DFT results

| Compound | Case | Functional | Remark | Electron barrier Φ_e at the interface with negative bound polarization charge [eV] | Electron barrier Φ_e at the interface with positive bound polarization charge [eV] | Φ_p (P pointing away from the interface) [eV] | p-type Schottky barrier with polarisation pointing towards the interface [eV] |
|---|---|---|---|---|---|---|---|
| wurtzite-structured Al0.75Y0.25N(0001) thin film with boron-terminated ZrB2(0001) top and bottom electrodes shorted together | 8-cation-layer monodomain film, minority cations ordered in zigzag chains, sharp interfaces, AlB2-structure ZrB2 electrodes strained to the film lattice | RPBE on r2SCAN+rVV10 geometries | the same calculation in HSE06 missed its lab check; the electrode is strained by up to 5.6% | 0.81 | 1.79 | 2.04 | 1.06 |